Computed values

Formula & Symmetry & Case & Method & Remark & Result \\
\hline
InB3N3P & Pmm2 & - & MACE-MPA-0+D3(BJ) (machine-learned potential) & - & frequency of the lowest Γ-point optical mode (negative values denote imaginary frequencies) -140.6 1/cm \\
tetragonal lead titanium tin oxide Pb$_{2}$TiSnO$_{6}$ & P4mm & +3.6% biaxial strain in the (110) plane, other dimensions held & PBEsol & - & mean NN distance 2.090 Å; shortest center-to-vertex distance in the Pb coordination polyhedron 2.531 Å; maximum first-shell Pb–neighbour separation r$_{max}$ 3.188 Å \\
tetragonal sodium arsenide NaAs & P4/mmm & on the lattice of NaSb & rSCAN & - & average DOS within approximately ±0.2 eV of the Fermi level 0.429 states/eV per atom; mean carrier speed at the Fermi energy 8.759 10⁵ m/s \\
rhombohedral ordered CoGe$_{0.25}$Si$_{0.75}$ & R3 & -2.25% biaxial strain in the (0001) plane & PET-OMAD-S (machine-learned potential) & - & average volume per atom 11 Å³/atom \\
hexagonal tin tungsten telluride SnWTe$_{4}$ & P$\bar{6}$m2 & - & rev-vdW-DF2 & - & E$_{f}$ 0.0 eV per atom \\
tetragonal ordered SrHf$_{0.5}$Zr$_{0.5}$O$_{3}$ & P4/mmm & - & PBE & doubtful: it includes the strain energy of another functional's geometry & E$_{f}$ -3.4 eV per atom \\
rhombohedral Si$_{4}$C$_{3}$Ge & R3m & - & r2SCAN+rVV10 & - & average DOS within approximately ±0.2 eV of the Fermi level 0.217 states/eV per atom \\
trigonal ZrSi$_{5}$C$_{6}$ & P3m1 & - & PBE & - & frequency of the lowest Γ-point optical mode (negative values denote imaginary frequencies) 18.81 1/cm \\